DFT results

TASK run on O vacancy near the interface of monoclinic HfO2(001) on amorphous SiO2, 2-coordinated site (all Si) in amorphous SiO2, 6.2 Å away from interface 1 (remark: one site in one model; a metastable level in HSE06; the same calculation in HSE06 missed its lab check) finished: transition level above valence band of monoclinic HfO2 (+1/0) = 0.86 eV